Computed values

[PET-OMat-S (machine-learned potential)] Ru-Co-Cu-Ga compound RuCoCuGa (space group P4mm, no. 99): G_Hill = 58.82 GPa, modulus of elasticity (Hill average) = 158.4 GPa, elastic tensor component C11 = 186.7 GPa, elastic tensor component C12 = 158.9 GPa, elastic tensor component C13 = 158.0 GPa, elastic tensor component C33 = 231.6 GPa